Te-doped AlN (P63mc, 2.78% of N sites substituted, 1.3×10²¹ cm⁻³), periodic array of neutral dopants, undoped r2SCAN lattice, site symmetry m, no SOC
functional: HSE06 on r2SCAN geometries
remark: not checked against measurements; the valence band edge is ill-defined
computed mean energy of the second-lowest majority-spin impurity band in the gap (above the valence band edge): 0.80 eV
computed bottom of the second-lowest majority-spin impurity band in the gap (above the valence band edge): 0.59 eV
computed top of the second-lowest majority-spin impurity band in the gap (above the valence band edge): 1.10 eV
filling of the second-lowest majority-spin impurity band in the gap: 100 %
share on Te of the second-lowest majority-spin impurity band in the gap: 42 %
share on Te's neighbors of the second-lowest majority-spin impurity band in the gap: 7 %